Simulation summary

## Pd (001) bonded to CdF₂ (110) (fluorite type)
r²SCAN+rVV10 with HSE06 band edges results
electron barrier: 1.23 eV

## crystalline W3Ta on amorphous Al2O3 with 4.5 O/nm² between them
r2SCAN results
remark: a learned potential made the glass
work function of the parted electrode: 5.091 eV
unrelaxed work of separation: 1.888 J/m²

## Au (001) bonded to NiSi (210) (MnP type)
r²SCAN+rVV10 results
work of separation: 2.74 J/m²
work of adhesion (at most twice the metal's surface energy): 2.74 J/m²
contact angle: 15 degrees
spacing: 1.45 Å

## RuB2 on diamond(110)
r²SCAN with HSE06 band edges results
remark: this method failed its lab check
electron barrier: 4.52 eV
hole barrier: 0.78 eV

## cubic PdCu₃ (100) on an orthorhombic BiGaO₃ (001) substrate
r²SCAN+rVV10 results
shortest distance across: 1.98 Å
interface dipole: 0.35 eV

## a-Ga₀.₅Y₀.₅O₀.₉₁N₀.₃₉ gate dielectric on 4H-SiC
dielectric-dependent PBE0 results
remark: a learned potential made the glass
calculated insulator gap: 3.824 eV

## In(101) on NiSi(210) (MnP structure)
r²SCAN+rVV10 results
work of separation: 1.86 J/m²
work of adhesion (at most twice the metal's surface energy): 1.03 J/m²
contact angle: 0 degrees
spacing: 1.71 Å

## Cu(111) on Hf-ended SrHfO3(101) (orthorhombic perovskite structure)
r²SCAN+rVV10 results
spacing: 2.21 Å

## a-Ti₀.₈Nb₀.₂O₂.₁ gate dielectric on SiGe₃
r2SCAN results
remark: a learned potential made the glass; this method failed its lab check
insulator density: 3.519 g/cm³
insulator's optical permittivity: 4.627

## Pt₃Sn (111)/1L-BiOI junction
r²SCAN+rVV10 with HSE06 band edges results
remark: this method failed a lab check: a barrier's change between two contacts, against spectra
hole barrier: 2.012 eV

## CuSe₂/Ge (001)
r²SCAN with HSE06 band edges results
remark: this method failed its lab check
electron barrier: 0.26 eV
hole barrier: 0.40 eV

## Pt (111) bonded to OsB₂ (110) (ruthenium diboride type)
r²SCAN+rVV10 results
spacing: 1.75 Å

## LaSi₂/SiGe (110)
r2SCAN results
interface energy: 0.87 J/m²

## PtSi/InGaP₂ (110)
r²SCAN with HSE06 band edges results
remark: this method failed a lab check: a barrier's change between two contacts on one III–V crystal; this method failed a lab check: a barrier's change between two nitrides or other such compounds on Si or Ge
electron barrier: 0.88 eV
hole barrier: 0.85 eV

## a-Sc₂O₃ gate dielectric on InP
dielectric-dependent PBE0 results
remark: a learned potential made the glass; this method failed its lab check
calculated insulator gap: 5.777 eV

## HfMo₂/4H-SiC (0001̄)
r²SCAN with HSE06 band edges results
remark: this method failed its lab check
electron barrier: 1.56 eV
hole barrier: 1.57 eV